{"compound": "GeO6SiSr2", "space_group": "P21", "method": "MACE-MPA-0 (machine-learned potential)", "volume [Å³/atom]": 15}
{"compound": "MnP-type NiSi", "system": "biaxially strained by +2% in the (100) plane", "method": "HSE06", "lowest optical phonon at the zone centre (negative if imaginary) [cm⁻¹]": 149.0}
{"compound": "CuHfIr2", "space_group": "I4/mmm", "method": "HSE06", "density of states within about 0.2 eV of the Fermi level [states/eV per atom]": 0.548, "mean Fermi velocity [10⁵ m/s]": 5.047}
{"compound": "Co4MnPd", "space_group": "P2/m", "method": "r²SCAN", "lowest optical phonon at the zone centre (negative if imaginary) [cm⁻¹]": 64.38}
{"compound": "LuRhH6", "space_group": "R-3m", "method": "PBEsol", "elastic Debye temperature [K]": 428.0}
{"compound": "KLi2Sb", "space_group": "Fm-3m", "method": "AM05", "lowest optical phonon at the zone centre (negative if imaginary) [cm⁻¹]": 121.0}
{"compound": "AgAl3Ti2", "space_group": "P3m1", "method": "AM05", "density of states within about 0.2 eV of the Fermi level [states/eV per atom]": 0.718}
{"compound": "Cu2Ga4Sc", "space_group": "R-3m", "method": "HSE06", "calculated band gap [eV]": 0.0}